{"formula": "ordered In0.2Ga0.4Al0.4N", "sg": "#8", "case": "In(Al)× center (site 2 of 2), 30-atom cell", "xc": "r²SCAN", "mean radial displacement of the defect's first coordination shell (positive outward) [Å]": 0.202, "maximum displacement of a host atom from its unrelaxed position [Å]": 0.204}
{"formula": "As4P3Br3", "sg": "#8", "xc": "PBE+D3(BJ)", "average interlayer spacing [Å]": 5.770}
{"formula": "MgZn2S2Se", "sg": "#156", "case": "P(Se) center, under +1.5% of biaxial strain in the (0001) plane (on the ordered crystal's own axes), 1 in 4", "xc": "RPBE", "remark": "doubtful: the moment doesn't fit the electron count, so bands are partly filled on this k-mesh", "calculated largest gap near E_F [eV]": 1.560, "calculated E_gap (HOMO-LUMO) [eV]": 0.000}
{"formula": "(11-20)-oriented MnFeSe2 surface", "sg": "#164", "case": "3.8 Å film", "xc": "GGA-PBE", "nearest-neighbor distance averaged over all atoms [Å]": 2.514, "film thickness t from the outermost nuclear positions [Å]": 2.812, "shortest interatomic distance [Å]": 2.487}
{"formula": "ordered Zr0.5Ti0.5Se2", "sg": "#10", "case": "2D sheet, 3 layers", "xc": "PBE+D3(BJ)", "calculated electronic band gap [eV]": 0.0}
{"formula": "(11-20)-oriented ordered Ga0.75Al0.25N surface", "sg": "#156", "case": "4.8 Å film", "xc": "HSE06@PBE", "electron affinity (EA) [eV]": 3.8}
{"formula": "MgAl2TiO6", "sg": "#164", "case": "Li(Mg) center, 1 in 4", "xc": "r²SCAN", "remark": "doubtful: it includes the strain energy of another functional's geometry", "energy of substitution [eV]": 4.5}
{"formula": "(100)-oriented Ti4MoN5 surface", "sg": "#12", "case": "8.6 Å film", "xc": "GGA-PBEsol", "workfunction [eV]": 4.0}